DFT results

crystal; case; method; remark; result
interstitial H at the coincidence interface of Al-terminated θ-CuAl2(001) with Ti(0001); one solute atom per 1.08 nm², matched at 3:15 surface cells, rotated by 15°, Ti strained by 0.1% and -3.6%; r²SCAN; "this method missed its lab check; an idealized interface, with no sites tried inside the Ti; the partner has distorted; the host has moments that may be an artifact; the interface was relaxed in a higher electronic state; the conductor would break within itself first"; "Rice-Wang change in the work of separation per solute atom (negative if embrittling) (solute on the Ti fracture surface) -0.74 eV; change in the work of separation per area (solute on the Ti fracture surface) -0.11 J/m²"
Zr at the coincidence interface of Cu(111) with bcc Ta(110); one impurity atom per 0.78 nm², near-coincidence match of 14:10 surface cells, in-plane rotation 10.2°, misfit accommodated by straining the tantalum 3.1% and -2.7%; RPBE; "the same calculation in r2SCAN missed its lab check; an idealized interface, with no sites tried inside the Ta; the conductor would break within itself first"; Rice-Wang change in the work of separation per solute atom (negative if embrittling) (solute on the Cu fracture surface) 0.50 eV
molybdenum at the Σ5 (310)[001] symmetric tilt grain boundary in fcc copper; 0.81 nm² per solute atom; r²SCAN; only its sign was checked against measurements; "Rice-Wang change in the work of separation per solute atom (negative if embrittling) (solute at its most stable site on either fracture surface) 0.43 eV; change in the work of separation per area (solute at its most stable site on either fracture surface) 0.09 J/m²"
Sb on a Si site at the Σ5 (310)[001] symmetric tilt grain boundary of CaF2-type NiSi2; 0.92 nm² per solute atom; r²SCAN; "not checked against measurements; the fracture surfaces are metastable; the cut leaves faces that lie above the crystal's plain ones"; "Rice-Wang change in the work of separation per solute atom (negative if embrittling) (solute at its most stable site on either fracture surface) -1.81 eV; change in the work of separation per area (solute at its most stable site on either fracture surface) -0.32 J/m²; free-surface segregation energy from a substitutional site in bulk NiSi2 (negative if bound) (solute at its most stable site on either fracture surface) -3.07 eV"
interstitial N at the coincidence interface of Si-terminated CoSi2(111) with N-terminated WC-type TaN(0001); solute coverage 1 atom per 0.86 nm², 7:12 coincidence cell, 10.9° rotation, TaN strained -2.2% and -2.2%; r²SCAN; "this method missed its lab check; an idealized interface, with no sites tried inside the TaN; a lower structure may exist; the clean interface may be only metastable; the conductor would break within itself first; the fracture surfaces are metastable"; "Rice-Wang change in the work of separation per solute atom (negative if embrittling) (solute on the TaN fracture surface) 1.23 eV; change in the work of separation per area (solute on the TaN fracture surface) 0.23 J/m²"
Ir (fcc) sigma-7 (321)[-111] symmetric tilt grain boundary with Cl solute; 0.83 nm² per solute atom; RPBE; only its sign in r2SCAN was checked against measurements; Rice-Wang change in the work of separation per solute atom (negative if embrittling) (solute left where the cleavage finds it) -3.62 eV
interstitial O at the coincidence interface of B20 CoSi(001) with TiN(001); solute coverage 1 atom per 0.77 nm², 4:9 coincidence cell, 0° rotation, TiN strained -2.4% and -2.4%; RPBE; "the same calculation in r2SCAN missed its lab check; an idealized interface, with no sites tried inside the TiN; the interface was relaxed in a higher electronic state; the host has moments that may be an artifact"; Rice-Wang change in the work of separation per solute atom (negative if embrittling) (solute on the CoSi fracture surface) -0.64 eV
N segregated to the coincidence interface between Ru(0001) and Si-terminated 3C-SiC(111); solute coverage 1 atom per 0.76 nm², 4:3 coincidence cell, 30° rotation, SiC strained 1.4% and 1.4%; r²SCAN; "this method missed its lab check; an idealized interface, with no sites tried inside the SiC"; "Rice-Wang change in the work of separation per solute atom (negative if embrittling) (solute on the Ru fracture surface) -1.18 eV; change in the work of separation per area (solute on the Ru fracture surface) -0.25 J/m²"
C at the Rh/TiN coincidence phase boundary with (111) planes facing each other and Ti-terminated TiN; solute coverage 1 atom per 1.00 nm², 16:13 coincidence cell, 13.9° rotation, TiN strained -0.4% and -0.4%; RPBE; "the same calculation in r2SCAN missed its lab check; an idealized interface, with no sites tried inside the TiN; the conductor would break within itself first"; Rice-Wang change in the work of separation per solute atom (negative if embrittling) (solute on the Rh fracture surface) 0.04 eV
Ag_Al at the (101)[010] symmetric tilt grain boundary in θ-CuAl2; 0.92 nm² per solute atom; r²SCAN; "not checked against measurements; a lower structure of the clean boundary exists"; "Rice-Wang change in the work of separation per solute atom (negative if embrittling) (solute at its most stable site on either fracture surface) 0.13 eV; change in the work of separation per area (solute at its most stable site on either fracture surface) 0.02 J/m²; free-surface segregation energy from a substitutional site in bulk CuAl2 (negative if bound) (solute at its most stable site on either fracture surface) -0.13 eV"
Ru on the Si site at the (110) twin boundary in MnP-type NiSi; 0.68 nm² per solute atom; RPBE; "not checked against measurements; a lower, rearranged form isn't counted; the fracture surfaces are metastable"; Rice-Wang change in the work of separation per solute atom (negative if embrittling) (solute left where the cleavage finds it) -0.48 eV
C at the coincidence interface of Mo(110) with TiN(001); one solute atom per 0.84 nm², matched at 12:10 surface cells, rotated by 26.2°, TiN strained by -1.9% and -4.1%; r²SCAN; "this method missed its lab check; an idealized interface, with no sites tried inside the TiN; the fracture surfaces are metastable"; "Rice-Wang change in the work of separation per solute atom (negative if embrittling) (solute on the TiN fracture surface) 3.51 eV; change in the work of separation per area (solute on the TiN fracture surface) 0.67 J/m²"